Computed values

a bilayer of HfSSe (Se-Hf-S from the bottom) on SnS2 in AbC BaC stacking (sites lettered from the bottom, anions in capitals, strained to a common lattice) was studied in rev-vdW-DF2 (remark: not checked against measurements), where its valence band maximum relative to the vacuum above equals -5.930 eV and its conduction band minimum relative to the vacuum above equals -5.473 eV.
Within CCSD(T)//ωB97X-D3(BJ), the gas-phase protolysis SiCl2F2 + HF → SiClF3 + HCl is found to have a reaction enthalpy at 298 K of -59.1 kJ/mol.
Within r2SCAN+rVV10, a freestanding (111) film of cubic-phase CeO2 (fluorite, space group Fm-3m) with a thickness of 5 cation layers (with 1 × (2 N in place of 3 O) per side per cell, in-plane cell area 51 Å²) (remark: not checked against measurements) is found to have a spacing between cation layers 1 and 2 (counted from the surface, mean of both faces) of 3.065 Å and a spacing between cation layers 2 and 3 (counted from the surface, mean of both faces) of 3.133 Å.
An O atom (bonded to 3 Ga; 3.61 Å from the defect) at an O vacancy holding one H (charge +1; as H on metal; the missing O was bonded to 3 Ga; nearest metals Ga at 1.8 Å, Ga at 2.1 Å, Ga at 2.4 Å, Ga at 3.2 Å and Ga at 3.5 Å) in Ga2O3 in the amorphous state was studied in LAK on r2SCAN geometries (remark: such values missed their lab check; a learned potential made the glass), where its quadrupole coupling C_Q of ¹⁷O equals 5.95 MHz.
Within rev-vdW-DF2, the transition state for diffusion of S into the Al/Co-terminated CoAl(110) surface (1.5 S atoms/nm², between its most stable site on the surface and that 2.15 to 4.3 Å deep) (remark: the saddle leads to a state with a displaced host atom) is found to have a largest displacement of a host atom of 0.71 Å and a strain energy of the host lattice of 4.28 eV.
Within DFT-r2SCAN, Au solute at the fcc Cu Σ5 (001) twist grain boundary (ground-state solute position, one solute per 0.64 nm² of boundary) is found to have a shortest Au-Cu distance from the solute of 2.65 Å, a Bader charge of the Au solute of -0.53 e and a Voronoi volume of the Au solute of 13.8 Å³.
a free-standing (001) film of 6 cation layers cut from θ (C2/m) Al2O3 (indexed on a 11.8 × 2.9 × 5.6 Å cell, 2×1 cell, with 2 HCl taken up on each face per 34 Å² cell) was studied in r2SCAN+rVV10 (remark: not checked against measurements), where its energy change from the bare film (per HCl taken up, negative if favorable) equals -2.405 eV.
Lithium substituting for germanium (Li(Ge)) in alpha-quartz germanium dioxide was studied in DFT-r2SCAN, where its unpaired electrons (charge +3) equals 0.0, its unpaired electrons (charge +2) equals 1, its unpaired electrons (charge +1) equals 0.0, its unpaired electrons (charge 0) equals 1, its unpaired electrons (charge -1) equals 0.0 and its unpaired electrons (charge -2) equals 1.
TaCl adsorbed on Si-terminated TaSi2(10-12) precovered with 5.2 Cl per nm² (surface cell area 1.53 nm²) was studied in rev-vdW-DF2 (remark: this method missed its lab check on clean surfaces; the layer rearranges into a higher form than its reference, and a lower one may exist), where its formation energy (against Ta(s), HCl(g) and H2(g)) equals -1.32 eV and its change in adsorption energy from the clean surface (positive if weaker) equals 0.36 eV.
A surface Ti atom (bonded to 5 O, and to C of the adsorbate; 0.8 Å below the adsorbate-free surface's top heavy atom) beside intact adsorbed CO on bare anatase TiO2(101) (coverage 0.86 per nm²) was studied in r2SCAN on r2SCAN+rVV10 geometries, where its Bader charge of Ti (ground state) equals 2.27 e and its Bader charge of Ti (with the core hole, counting its charge) equals 2.08 e.
The band of the Si-N stretch of NH2 bonded to Hf and Si (mixed with the motion of the slab's own bonds; symmetric Si-N stretch of N bonded to Hf and two Si; 5 modes per cell) at the reacting site after the step N-HfCl2(NH2)* + NH3 → N-HfCl(NH2)2* + HCl (earlier: HfCl4 binds at N-H and loses Cl as HCl, then NH3 replaces the grafted group's Cl with NH2, releasing HCl) on β-phase Si3N4 (0001) surface with areal densities of 6.0 NH2/nm² and 6.0 NH/nm² (cell area 1.5 nm²) was studied in r2SCAN+rVV10 (remark: not checked against measurements; the product may have lower forms; less sure, as it couples to atoms that were held), where its infrared intensity (per cell, field normal to the surface) equals 180 km/mol.
Within r2SCAN+rVV10, the reaction NH2* → NH* + H* (ligand's decomposition on a metal; following NH3 → NH2* + H) on bare W(110) (1.13 nm² cell) (remark: not checked against measurements) is found to have an activation barrier of 0.52 eV and a reverse barrier of 1.60 eV.
Within DFT-r2SCAN, nitrogen substituting for oxygen (N(O)) in bixbyite indium oxide in Ia-3 (net spin moment: 2 μB for charge +3, 1 μB for charge +2) (remark: this method missed its lab check) is found to have a transition level above valence band (+3/+2) of 0.48 eV and a transition level below conduction band (+3/+2) of 1.19 eV.
Within ωB97M-V//ωB97X-D3(BJ), the gas-phase dissociation TiH(iPr)3⁺ (rearranged) → Ti(iPr)3⁺ (rearranged) + H (remark: not checked against measurements) is found to have a dissociation energy at 0 K of 2.52 eV.
Within HSE06 ΔSCF on r2SCAN geometries, an O atom (neighbours Ga at 1.89 Å (which has 4 O), Zn at 1.93 Å (4 O), Zn at 1.96 Å (4 O); 2.8 Å from the defect) at an O vacancy holding one H (charge -1; as H on metal; the missing O was bonded to 1 Ga and 2 Zn; nearest metals Zn at 1.2 Å, Zn at 1.8 Å, Ga at 1.9 Å, Zn at 3.3 Å and Ga at 3.8 Å) in low-density non-crystalline InGaZnO4 (mass density 5.53 g/cm³) (remark: not checked against measurements; a learned potential made the glass; it may ionize in a larger cell; metals trap two of the electrons, and in HSE06 such forms are almost never as stable as charge +1; without the cell's charged background, about 0.2 eV higher per unit of positive charge) is found to have a core-level O 1s binding-energy shift (relative to its element's mean in the defect-free film) of -0.35 eV.
the dissociation of Ru(cyclo[CH2CHCHCHCHCH])* into Ru* and cyclo[CH2CHCHCHCHCH]* on the Al/Ru-terminated RuAl(110) surface was studied in harmonic transition-state theory on RPBE//rev-vdW-DF2 (remark: DFT didn't follow the whole path; further bonds break past the saddle), where its log10 of the backward rate constant in s⁻¹ (300 °C, per site at unit coverages) equals 5.2.
Within LAK on r2SCAN geometries, an O atom (bonded to 2 In and 2 Ga; 2.38 Å from the defect) at interstitial H (charge -1; as H on metal; nearest metals Ga at 1.7 Å, In at 2.2 Å, In at 2.8 Å, Ga at 2.9 Å and Ga at 3.1 Å) in amorphous In-Ga oxide (In:Ga = 2:1) (remark: such values missed their lab check; a learned potential made the glass; the structure isn't a minimum in HSE06; usually not the lowest form at this charge) is found to have a quadrupole coupling C_Q of ¹⁷O of -2.76 MHz.
Within PBE0-D3(BJ)//ωB97X-D3(BJ), the protolytic elimination of HCl from NiCl2 + PH3 to form Ni(PH2)Cl in the gas phase (remark: the same calculation in ωB97M-V missed its lab check on transition metals' reaction enthalpies) is found to have a reaction enthalpy at 298 K of 78.7 kJ/mol.
An O atom (bonded to 4 In and 1 Zn; 3.97 Å from the defect) at interstitial H (charge +1; as a hydroxyl; nearest metals In at 2.6 Å, In at 2.6 Å, In at 2.6 Å, In at 2.8 Å and Zn at 2.8 Å) in amorphous In-Zn mixed oxide with a molar In-to-Zn ratio of 5:1 was studied in HSE06 on r2SCAN geometries (remark: such values missed their lab check; a learned potential made the glass; includes a lasting rearrangement of the glass), where its quadrupole coupling C_Q of ¹⁷O equals 1.51 MHz.
Within HSE06 on r2SCAN geometries, an O atom (bonded to 1 In and 3 Zn; 3.14 Å from the defect) at interstitial H (charge +1; as a hydroxyl; nearest metals Zn at 2.5 Å, In at 2.6 Å, In at 2.6 Å, In at 3.3 Å and Zn at 3.4 Å) in amorphous multicomponent oxide with In, Ga and Zn cations in a mole ratio of 4:1:1 (remark: such values missed their lab check; a learned potential made the glass) is found to have a quadrupole coupling C_Q of ¹⁷O of 1.83 MHz.
Interstitial Ru in Si2CN4 in Aea2 was studied in DD-RSH-CAM, where its distance from the Ru atom to its nearest neighbour, N (charge +3) equals 2.04 Å, its distance from the Ru atom to its nearest neighbour, N (charge +2) equals 2.12 Å, its distance from the Ru atom to its nearest neighbour, N (charge +1) equals 2.19 Å, its distance from the Ru atom to its nearest neighbour, N (charge 0) equals 2.07 Å, its distance from the Ru atom to its nearest neighbour, C (charge -1) equals 1.96 Å and its distance from the Ru atom to its nearest neighbour, C (charge -2) equals 1.90 Å.
In6 supported on trimethylsilylated α-cristobalite SiO2(101) with OSiMe3 and OH surface densities of 2.4 and 2.4 nm⁻², respectively (prior to any reaction with the substrate) was studied in rev-vdW-DF2 (remark: the same calculation in r2SCAN+rVV10 missed its lab check; may include a change of the surface itself), where its energy of the heaped or upright form less the flat-lying form equals -0.45 eV.
H at the Σ5 (001) twist grain boundary in fcc Ir (interstitial, 1.35 solute atoms per nm²) was studied in LAK + Landauer transport (remark: the same calculation in r2SCAN missed its lab check on pure metals' clean boundaries; may not be converged), where its specific resistance added to the clean boundary's equals 0.015 fΩ m², its specific resistance equals 0.638 fΩ m², its mean electron reflection probability equals 56.0 % and its Landauer conductance per area equals 0.8770 ×10¹⁵ S/m².
Within DD-PBE0 on HSE06 geometries, sulfur substituting for oxygen (S(O)) in cassiterite (tin dioxide) (charge +1, spin 1/2, about C2v symmetry, nucleus: Sn with 6 O at 2.03 to 2.07 Å, 4.84 Å from the atom with the most spin) (remark: this charge is never the stable one; the isotropic part lacks core polarization) is found to have an isotropic ¹¹⁹Sn hyperfine coupling a of 11.2 MHz and an axial ¹¹⁹Sn hyperfine coupling b (A∥ = a + 2b) of 0.30 MHz.